Computed values

We ran r²SCAN+rVV10 on Ru_5 cluster on monolayer WSe2 (lowest form found, unreacted with the surface) (remark: this method missed its lab check; rests on an intact structure that is metastable against reacting with the surface) and found that its energy cost of dividing into two surface-bound clusters with 3 and 2 atoms is 4.02 eV.
We ran DFT (PBEsol) on Ta5 cluster on Cu(111) (lowest form found, unreacted with the surface) (remark: the same calculation in r2SCAN+rVV10 missed its lab check; rests on an intact structure that is metastable against reacting with the surface) and found that its energy cost of dividing into two surface-bound clusters with 3 and 2 atoms is 3.37 eV.
We ran r²SCAN+rVV10 on a 5-atom Rh cluster on bare wurtzite ZnO(10-10) (lowest form found, unreacted with the surface) (remark: this method missed its lab check; rests on an intact structure that is metastable against reacting with the surface) and found that its energy cost of dividing into two surface-bound clusters with 3 and 2 atoms is 2.10 eV.
When a 5-atom Co cluster on monolayer WS2 (lowest form found, unreacted with the surface) is calculated with DFT (PBEsol) (remark: the same calculation in r2SCAN+rVV10 missed its lab check; rests on an intact structure that is metastable against reacting with the surface), the energy cost of dividing into two surface-bound clusters with 3 and 2 atoms is 0.70 eV.
We ran r²SCAN+rVV10 on W_5 cluster on monolayer MoTe2 (lowest form found, unreacted with the surface) (remark: this method missed its lab check; rests on an intact structure that is metastable against reacting with the surface) and found that its energy cost of dividing into two surface-bound clusters with 3 and 2 atoms is 6.28 eV.
When a 5-atom W cluster on bare TiC(100) (lowest form found, unreacted with the surface) is calculated with DFT (PBEsol) (remark: the same calculation in r2SCAN+rVV10 missed its lab check; rests on an intact structure that is metastable against reacting with the surface), the energy cost of dividing into two surface-bound clusters with 3 and 2 atoms is 3.72 eV.
When Pt_5 on clean distorted-cubic TaN(100) (lowest form found, unreacted with the surface) is calculated with r²SCAN+rVV10 (remark: this method missed its lab check; rests on an intact structure that is metastable against reacting with the surface; the slab's magnetism may be an artefact; a soft, vacancy-free slab, unlike the real crystal), the energy cost of dividing into two surface-bound clusters with 3 and 2 atoms is 1.25 eV.
When Mo_5/NiAl(110) (clean surface) (lowest form found, unreacted with the surface) is calculated with RPBE (remark: the same calculation in r2SCAN+rVV10 missed its lab check; rests on an intact structure that is metastable against reacting with the surface), the energy cost of dividing into two surface-bound clusters with 3 and 2 atoms is 1.45 eV.